DFT results

DFT-r2SCAN gives Ca2Ru2O7 [Fd-3m] an incompressibility of 168 GPa.
DFT-r2SCAN gives VFeRuSi [No. 216] an incompressibility of 226 GPa.
DFT-PBEsol predicts that TiCrIr2 [No. 139] has an incompressibility of 259 GPa.
DFT-r2SCAN predicts that SrCaAu2As2 [P-3m1] has an incompressibility of 66 GPa.
DFT-r2SCAN predicts that SrThN2 [No. 166] has an incompressibility of 124 GPa.
DFT-r2SCAN gives BaCaSn2Ge2 [No. 164] an incompressibility of 45 GPa.
DFT-r2SCAN predicts that LiNbFe2P2 [P4/nmm] has an incompressibility of 117 GPa.
r²SCAN+U+rVV10 gives Cr4OF14 [No. 12] an incompressibility of 44 GPa.